DFT results

| formula | symmetry | theory | electron effective mass [electron masses] |
|---|---|---|---|
| SnMgSe2 | Pmc2_1 | hybrid DFT (HSE06) | 0.63 |